{"compound": "Mo", "space_group": "Im-3m, cubic", "system": "Si-H pair (Si on Mo's site and interstitial H), 108-site supercell, pair separation 4.75 Å, 1 common host neighbor, H coordinated by 4 Mo", "method": "DFT (r2SCAN)", "minimum H-Mo distance [Å]": 1.83}